GGA-PBEsol run on TiSi2 (titanium silicide) in Fddd, #70, B randomly substituted for Si, 2.9 per 100 lattice sites, or 4% of the Si sites finished: shortest distance from B to the nearest B = 2.85 Å, shortest distance from B to the nearest Ti = 2.36 Å, shortest distance from B to the nearest Si = 2.02 Å, shortest distance from Ti to the nearest Ti = 2.97 Å, shortest distance from Ti to the nearest Si = 2.43 Å, shortest distance from Si to the nearest Si = 2.41 Å
GGA-PBEsol run on HfN (hafnium nitride) in Fm-3m, #225, B randomly substituted for N, 2.9 per 100 lattice sites, or 6% of the N sites finished: shortest distance from B to the nearest B = 3.20 Å, shortest distance from B to the nearest N = 3.18 Å, shortest distance from B to the nearest Hf = 2.25 Å, shortest distance from N to the nearest N = 3.11 Å, shortest distance from N to the nearest Hf = 2.23 Å, shortest distance from Hf to the nearest Hf = 3.14 Å